Calculated properties

Q: What does r2SCAN+rVV10 give for bis(cyclopentadienyl)cobalt adsorbed on a full inhibitor layer of aniline (bound by aniline → C6H6N* + ½ H2; 1.9 per nm²), less one molecule per cell, on clean Ru(0001) (lateral cell area: 1.57 nm²)?
A: The shortest adsorbate–surface C–Ru distance (C of the adsorbate, Ru of the surface) is 2.26 Å, the height of the precursor Co atom above the topmost heavy atom of the undisturbed layer is 1.8 Å and the total Bader charge of the adsorbed molecule is -0.19 e.